A neutral Al vacancy (7-fold site) in SrCu2Al3 [Cmcm] (24-atom cell, from the pure elements) was studied in DFT-HSE06 (remark: doubtful: it includes the strain energy of another functional's geometry), where its formation energy E_f equals 1.81 eV.
Within DFT-r2SCAN, a neutral Zn vacancy (site 3 of 3) in MgAu6Zn5 [C2/m] (24-atom cell, from the pure elements) is found to have a formation energy E_f of 0.63 eV.
Within DFT-r2SCAN, a neutral Se antisite on the Zr site (Se_Zr) (next to 1 S, 4 Se and 1 Te) in a sheet of Zr3S2Se3Te (27-atom cell, μ_i = μ_i(pure element)) is found to have a formation energy E_f of 5.56 eV.
A neutral I antisite on the Pb site (I_Pb) (site 2 of 2) in Pb2InI5 [#69] (32-atom cell, μ_i = μ_i(pure element)) was studied in DFT-PBEsol (remark: doubtful: the cell's symmetry or starting geometry may have kept it from a lower structure), where its formation energy E_f equals 2.80 eV.
Within vdW-DF3-opt1, a neutral Ge antisite on the Si site (Ge_Si) (site 4 of 7) in GeSi13 [#1] (Ge-rich environment, 42 atoms per supercell) (remark: doubtful: it includes the strain energy of another functional's geometry) is found to have a formation energy E_f of 0.04 eV.
Within r2SCAN+D4, a neutral As-on-Al antisite in CaAl2As2 [R-3m] (65-atom cell, from the pure elements) (remark: doubtful: it includes the strain energy of another functional's geometry) is found to have a formation energy E_f of 2.05 eV.
Within MS-PBEl, the neutral Sb vacancy (V_Sb) in AgRb5Sb2 [#166] (32-atom cell, μ_i = μ_i(pure element)) (remark: doubtful: it includes the strain energy of another functional's geometry) is found to have a formation energy E_f of 3.12 eV.
A neutral Ba vacancy in BaAu2O2 [I41/amd] (30-atom cell, from the pure elements) was studied in r2SCAN+D3(BJ)-ATM, where its formation energy E_f equals 6.71 eV.
A neutral Mn antisite on the Ni site (Mn_Ni) (site 2 of 5) in Ni14MnV [#123] (32-atom cell, μ_i = μ_i(pure element)) was studied in N12 (remark: doubtful: it includes the strain energy of another functional's geometry), where its formation energy E_f equals -0.23 eV.
Neutral B in an interstitial position (B_i) in CuAg9 [#47] (Cu-rich environment, 40 atoms per supercell) was studied in MACE-MPA-0 (machine-learned potential), where its formation energy E_f equals 1.56 eV.
A neutral N self-interstitial (N_i) in W2NbTiN4 [#38] (24-atom cell, μ_i = μ_i(pure element)) was studied in WC (remark: doubtful: it includes the strain energy of another functional's geometry), where its formation energy E_f equals 3.62 eV.
Within r2SCAN+SOC, a neutral Pd vacancy (next to 4 Nb and 8 Pd) in Nb4Pd5 [I4/mmm] (27-atom cell, Pd-rich) (remark: doubtful: it includes the strain energy of another functional's geometry) is found to have a formation energy E_f of 2.02 eV.
A neutral Si antisite on the Sn site (Si_Sn) in SnGeSi12 [#160] (56-atom cell, μ_i = μ_i(pure element)) was studied in SCAN (remark: doubtful: it includes the strain energy of another functional's geometry), where its formation energy E_f equals -0.84 eV.
The neutral Sb vacancy (V_Sb) (site 5 of 8) in ordered In0.25Ga0.75Sb [#160] (48-atom cell, μ_i = μ_i(pure element)) was studied in DFT-PBEsol (remark: doubtful), where its formation energy E_f equals 1.71 eV.
The neutral Se vacancy (V_Se) in NiAs-type magnesium selenide (Se-rich environment, 36 atoms per supercell) was studied in DFT-PBEsol, where its formation energy E_f equals 4.06 eV.
Within DFT-PBEsol, a neutral Ga-on-Sc antisite in ScRuGa5 [P4/mmm] (28-atom cell, from the pure elements) is found to have a formation energy E_f of 3.40 eV.
A neutral Ni vacancy (site 3 of 5) in IrNi5 [Amm2] (36-atom cell, Ni-rich) was studied in DFT-r2SCAN, where its formation energy E_f equals 1.31 eV.
A neutral S self-interstitial (S_i) in magnesium sulphide [#59] (S-rich environment, 72 atoms per supercell) was studied in SevenNet-l3i5 (machine-learned potential), where its formation energy E_f equals 0.68 eV.
A neutral Sc self-interstitial (Sc_i) in ordered Sc3Ga0.25Al0.75 [#123] (32-atom cell, μ_i = μ_i(pure element)) was studied in optPBE-vdW (remark: doubtful: it includes the strain energy of another functional's geometry), where its formation energy E_f equals 3.29 eV.
Within MS1, the neutral Zr vacancy (V_Zr) in ZrAgScSe4 [#74] (28-atom cell, μ_i = μ_i(pure element)) (remark: doubtful: it includes the strain energy of another functional's geometry) is found to have a formation energy E_f of 7.17 eV.
Within DFT-HSE06, a neutral Ti antisite on the Au site (Ti_Au) (site 2 of 5) in Au9Ti [#12] (Au-rich environment, 30 atoms per supercell) (remark: doubtful: it includes the strain energy of another functional's geometry) is found to have a formation energy E_f of -0.08 eV.
Within DFT-r2SCAN, a neutral Sb-on-Mg antisite in KMg4Sb3 [P4/mmm] (32-atom cell, from the pure elements) (remark: doubtful) is found to have a formation energy E_f of 2.19 eV.
Within DFT-PBEsol, a neutral O interstitial in Ra2CaPtO6 [Fm-3m] (40-atom cell, from the pure elements) is found to have a formation energy E_f of 2.90 eV.
The neutral Zn vacancy (V_Zn) (site 2 of 3) in Zn2HgS3 [#25] (48-atom cell, μ_i = μ_i(pure element)) was studied in DFT (LDA) (remark: doubtful: it includes the strain energy of another functional's geometry), where its formation energy E_f equals 3.86 eV.
Within DFT-PBEsol, a neutral Pt antisite on the Ni site (Pt_Ni) (site 2 of 2) in Ni6PtGe [#187] (24-atom cell, μ_i = μ_i(pure element)) is found to have a formation energy E_f of 0.19 eV.
A neutral Ga antisite on the Al site (Ga_Al) (next to 3 P and 1 Sb) in Al2Ga4P3Sb3 [#156] (36-atom cell, μ_i = μ_i(pure element)) was studied in AM05 (remark: doubtful: it includes the strain energy of another functional's geometry), where its formation energy E_f equals 0.20 eV.
Within DFT-HSE06, a neutral Tl vacancy (site 1 of 2) in Tl2BiAsTe4 [P2/m] (32-atom cell, from the pure elements) (remark: doubtful: it includes the strain energy of another functional's geometry) is found to have a formation energy E_f of 0.89 eV.
The neutral K vacancy (V_K) (site 1 of 2) in Nb2ZrK3O9 [#164] (30-atom cell, μ_i = μ_i(pure element)) was studied in MACE-MPA-0 (machine-learned potential), where its formation energy E_f equals 4.68 eV.
The neutral Mg vacancy (V_Mg) in GaMg3Ca2 [#166] (24-atom cell, μ_i = μ_i(pure element)) was studied in MACE-MPA-0 (machine-learned potential), where its formation energy E_f equals 0.89 eV.
Neutral H in an interstitial position (H_i) in Pd2CsF5 [#15] (32-atom cell, μ_i = μ_i(pure element)) was studied in r2SCAN+D3(BJ)-ATM (remark: doubtful: it includes the strain energy of another functional's geometry), where its formation energy E_f equals -1.12 eV.
A neutral Sb-on-In antisite in InAl3As2Sb2 [Cmm2] (32-atom cell, from the pure elements) was studied in DFT-r2SCAN, where its formation energy E_f equals 1.85 eV.
A neutral Mg interstitial in SrMgPd5P2 [P4/mmm] (36-atom cell, from the pure elements) was studied in DFT-PBEsol, where its formation energy E_f equals 2.80 eV.